Calculated properties

Formula & Space group & Case & Method & Remark & Result \\
\hline
orthorhombic AlPtCa(010) slab & Pbcm & 15.1-Å-thick slab & DFT-PBEsol & - & DOS within ~0.2 eV of E$_{F}$ 0.395 states/eV per atom \\
YAu4 & C2/m & (110) surface, 10.6 Å film & DFT-PBEsol & - & DOS within ~0.2 eV of E$_{F}$ 0.394 states/eV per atom \\
hexagonal AlCr$_{4}$GeC$_{2}$ & P$\bar{6}$m2 & - & DFT (r2SCAN) & - & DOS within ~0.2 eV of E$_{F}$ 0.833 states/eV per atom \\
monoclinic Ag$_{3}$Au$_{2}$(001) slab & C2/m & 9.1-Å-thick slab & vdW-DF-cx & - & DOS within ~0.2 eV of E$_{F}$ 0.313 states/eV per atom \\
monoclinic SnIrTe$_{4}$(010) slab & C2/m & 8.2-Å-thick slab & MS-PBEl & - & DOS within ~0.2 eV of E$_{F}$ 0.515 states/eV per atom \\
tetragonal InCrHf$_{2}$(110) slab & P4/mmm & 6.9-Å-thick slab & DFT (r2SCAN) & - & DOS within ~0.2 eV of E$_{F}$ 0.665 states/eV per atom; spin polarisation in the vicinity of the Fermi level -28.87 %; highest spin magnetic moment among all atomic sites 3.399 μ_B \\
monoclinic Sr$_{2}$N$_{2}$F(010) slab & C2/c & 4.2-Å-thick slab & DFT-PBEsol & - & DOS within ~0.2 eV of E$_{F}$ 0.827 states/eV per atom \\
FeCoNi4 & Pmm2 & - & hybrid DFT (HSE06) & - & DOS within ~0.2 eV of E$_{F}$ 0.381 states/eV per atom; spin polarisation in the vicinity of the Fermi level -44.92 %; highest spin magnetic moment among all atomic sites 3.293 μ_B \\
tetragonal ZrNi$_{2}$Ge$_{2}$(100) slab & I4/mmm & 3.8-Å-thick slab & hybrid DFT (HSE06) & - & DOS within ~0.2 eV of E$_{F}$ 0.435 states/eV per atom \\
Co3Ag & P-6m2 & (11-20) surface, 6.4 Å film & WC & - & DOS within ~0.2 eV of E$_{F}$ 0.946 states/eV per atom; spin polarisation in the vicinity of the Fermi level -72.07 %; highest spin magnetic moment among all atomic sites 1.860 μ_B \\
HfZr2Ag & P4/mmm & (110) surface, 11.1 Å film & hybrid DFT (HSE06) & doubtful & DOS within ~0.2 eV of E$_{F}$ 0.876 states/eV per atom \\
hexagonal Al$_{2}$PAs(11$\bar{2}$0) slab & P$\bar{6}$m2 & 10.9-Å-thick slab & DFT (LDA) & doubtful & DOS within ~0.2 eV of E$_{F}$ 0.293 states/eV per atom \\
NiAu & - & (001) film, about 14 Å thick, with Pd for the outermost Au & PBEsol+SOC & - & DOS within ~0.2 eV of E$_{F}$ 1.096 states/eV per atom; highest spin magnetic moment among all atomic sites 0.717 μ_B; largest absolute orbital contribution to an atom's magnetic moment 0.074 μ_B \\
rhombohedral PtSrBaSi(11$\bar{2}$0) slab & R3m & 8.5-Å-thick slab & DFT (r2SCAN) & - & DOS within ~0.2 eV of E$_{F}$ 0.923 states/eV per atom \\
MgIr2Sn2 & P-3m1 & - & DFT-PBEsol & - & DOS within ~0.2 eV of E$_{F}$ 0.403 states/eV per atom; Voigt–Reuss–Hill shear modulus 57.10 GPa; VRH-averaged elastic modulus E 150.7 GPa; elastic constant C$_{11}$ 198.5 GPa; elastic constant C$_{12}$ 99.19 GPa; elastic constant C$_{13}$ 95.37 GPa \\
trigonal TiWSi$_{2}$C$_{4}$(11$\bar{2}$0) slab & P3m1 & 7.9-Å-thick slab & r2SCAN+SOC & - & DOS within ~0.2 eV of E$_{F}$ 0.268 states/eV per atom \\